YZr4N4 (space group I4/m, No. 87), (100) slab, ZrN termination above ZrN and ZrN by r2SCAN => work function 2.77 eV
L12 NbRh3, (100) slab, NbRh termination above 2 Rh by r2SCAN => work function 4.77 eV
Ga2VO4 (space group Imma, No. 74), (101) slab, V termination above Ga by r2SCAN => work function 3.51 eV
Mo5Al22 (space group Fdd2, No. 43), (010) slab, Al termination above Al and Al by r2SCAN => work function 4.16 eV
ScPd2Zn3 (space group P6/mmm, No. 191), (10-10) slab, Pd termination above 2 Zn by r2SCAN => work function 4.38 eV
high-pressure monoclinic NbS3, (100) slab, half a layer of S termination above S by r2SCAN+rVV10 => work function 4.72 eV
GaSi23 (space group Pm-3n, No. 223), (111) slab, Si termination above Ga and 3 Si by r2SCAN => work function 4.86 eV
La2Ni2SbAs (space group P-6m2, No. 187), (10-11) slab, Ni termination above Sb by r2SCAN => work function 3.94 eV